First-principles data

We ran HSE06 on a missing Mg atom in MgO [#225] (charge +2, spin 2, about D4h symmetry, nucleus: Mg with 6 O at 2.06 to 2.13 Å, 2.13 Å from the atom with the most spin, mean of 4 alike) (remark: HSE06, which gave the structure, may spread the hole too far; the isotropic part lacks core polarization) and found that its ²⁵Mg Fermi contact term a_iso is 0.95 MHz and its dipolar hyperfine constant b(²⁵Mg) with A∥ = a + 2b is 0.06 MHz.

When an In atom (neighbours O at 2.13, 2.14, 2.15, 2.17, 2.23 and 2.51 Å; nearest metal Zn at 2.99 Å; 3.74 Å from the defect) at an O vacancy (charge +1; the missing O was bonded to 2 In, 1 Ga and 1 Zn; nearest metals Ga at 1.9 Å, Zn at 2.0 Å, In at 2.2 Å, In at 2.3 Å and Ga at 3.7 Å) in amorphous InGaZnO4 (cooled at 270 K/ps) is calculated with r2SCAN (remark: not checked against measurements; a learned potential made the glass; it may ionize in a larger cell; this method's Ga and In couplings were 30 to 70% too small in two measured radicals; the isotropic part lacks core polarization; this form is never the stable one in HSE06), the a_iso(¹¹⁵In) is 206 MHz, the ¹¹⁵In A-tensor principal value (smallest by absolute value) is 204 MHz, the ¹¹⁵In hyperfine interaction along the principal axis of second-strongest coupling is 204 MHz and the largest-magnitude principal value of the ¹¹⁵In hyperfine tensor is 209 MHz.

When an ordered monolayer of the alcohol C4H10O (R-OH → RO* + H*, R = butyl, H* on a surface anion) on bare monoclinic WO3(001) (1.84 molecules per nm², 1 per cell) is calculated with rev-vdW-DF2 (remark: this kind of calculation missed its lab check; such changes were mostly too negative; protons moved, so the layer isn't quite the equation's product), the coating-induced vacuum level shift without band bending is -1.28 eV.

When SiI3N(CH3)2* → SiI2N(CH3)2* + I* on C49 TiSi2(021) (Si-terminated, a < c < b setting) is calculated with rev-vdW-DF2 (remark: this method missed its lab check), the reaction barrier measured from the adsorbed reactant is 0.30 eV and the apparent activation energy relative to the gas-phase reactant is -0.61 eV.